Computed values

AcHgO6I (space group P312), +3% (0001) biaxial strain
functional: r2SCAN+D3(BJ)
lowest optical phonon at the zone centre (negative if imaginary): 20.12 cm⁻¹
mean electronic relative permittivity: 3.955
long-wavelength refractive index (mean over directions): 1.989

HfAg5 (space group P4/mmm), (001)-plane biaxial strain: +2%, cell clamped out of plane
functional: HSE06
remark: without LO-TO splitting
top optical phonon: 141 cm⁻¹

Sc3InAl2N6 (space group P-3m1)
functional: r2SCAN
lowest optical phonon at the zone centre (negative if imaginary): 93.67 cm⁻¹
mean lattice thermal conductivity at 300 K: 10.32 W/(m K)
lattice thermal conductivity across the c axis at 300 K: 11.46 W/(m K)
lattice thermal conductivity along the c axis at 300 K: 8.052 W/(m K)
mean lattice thermal conductivity at 300 K with a single isotope of each element: 10.33 W/(m K)

Mg2Zn2STe2Se (space group Pm)
functional: r2SCAN
hole mass (harmonic mean over directions): 0.514 m_e
highest zone-centre vibration of the computed cell: 344.4 cm⁻¹
energy of mixing from Mg2Zn2STe3 and Mg2Zn2SSe3 in the Pmm2 structure: 7.047 meV/atom

TlCdRhCl6 (space group P312), +0.5% (10-10) biaxial strain
functional: PBEsol
remark: without LO-TO splitting
top optical phonon: 321 cm⁻¹

As2SSe2 (space group R-3m), +1.5% (0001) biaxial strain
functional: r2SCAN+D3(BJ)
lowest optical phonon at the zone centre (negative if imaginary): 23.50 cm⁻¹

ZnAl2Se2S2 (space group P2)
functional: r2SCAN
volume: 22.3 Å³ per atom

orthorhombic magnesium silicon nitride (space group Pna2_1), -0.8% (001) biaxial strain
functional: HSE06+BSE
refractive index at 589 nm with excitons: 2.140

calcium nitride hydride (space group P-3m1)
functional: HSE06
theoretical smallest direct gap: 2.730 eV

RbH2I (space group Pmmn)
functional: rVV10
lowest optical phonon at the zone centre (negative if imaginary): -188.5 cm⁻¹

Cs3Rb5Se4 (space group Pm)
functional: HSE06
lowest optical phonon at the zone centre (negative if imaginary): 21.23 cm⁻¹

SrCa2Ga3 (space group P4/mmm)
functional: PET-OMAD-S (machine-learned potential)
shear modulus (Hill average): 16.88 GPa
Young's modulus (Hill average): 43.66 GPa
elastic constant C11: 40.98 GPa
elastic constant C12: 33.14 GPa
elastic constant C13: 30.86 GPa
elastic constant C33: 44.51 GPa